First-principles data

GGA-PBE gives nickel a net spin moment of 0.67 μB/atom. In the lab, it shows a saturation moment per atom of 0.6 μB (bulk value).
PW91 gives Co4CrTi [No. 216] a net spin moment of 1.34 μB/atom.
GGA-PBE gives MgCu5O6 [P3m1] a net spin moment of 0.14 μB/atom.
GGA-PBE predicts that Co6InY12 [No. 204] has a net spin moment of 0.00 μB/atom.
SCAN gives Hf2N4TiV [No. 65] (-1% biaxial strain parallel to (001)) (remark: doubtful) a net spin moment of 0.19 μB/atom.
LDA predicts that Fe2MnNi5 [No. 21] (+3% equibiaxial strain in (001), other strain components zero) has a net spin moment of 1.45 μB/atom.
GGA-PBE gives LiO4V2 [No. 11] (uniaxial strain ε = -4.5% along [001]) a net spin moment of 0.43 μB/atom.
GGA-PBE predicts that Sr2FeTaO6 [P4/mmm] has a net spin moment of 0.39 μB/atom.
LDA gives Al6Cu2Mn3Pt [No. 10] (4.5 GPa) a net spin moment of 0.48 μB/atom.
WC gives CoMnSc [No. 74] (remark: not the ground state) a net spin moment of 0.42 μB/atom.
PBE+U predicts that CsF6FeTl [No. 74] has a net spin moment of 0.00 μB/atom.
SCAN gives chromium disulfide [No. 164] a net spin moment of 0.72 μB/atom.